1. Rb₃Sb₃As₄ (R3): r2SCAN ρ 3.08 g/cm³, E_coh per atom 2.50 eV per atom
2. Mn₂CaO₈ (P-3m1): r2SCAN+U total magnetic moment per atom 0.00 μB per atom
3. NiLaO₃ (I4/mcm): r2SCAN+U total magnetic moment per atom 0.20 μB per atom
4. PtS2 (P63mc): optB86b-vdW enthalpy of formation -0.40 eV per atom [measured: PtS2 (P-3m1): formation enthalpy -108.8 kJ/mol]
5. Pt₂CoNiO₆ (Cmmm): HSE06 enthalpy of formation -0.91 eV per atom
6. La3PrFe4O12 (Pm): r2SCAN+U ρ 6.63 g/cm³, ΔE vs. competing phases 0 meV/atom
7. V₂N₃ (P-3m1): r2SCAN enthalpy of formation -0.73 eV per atom
8. ordered Na₀.₇₅Li₀.₂₅Cl (Pm-3m): r2SCAN ρ 2.16 g/cm³, ΔE vs. competing phases 23 meV/atom, E_coh per atom 3.32 eV per atom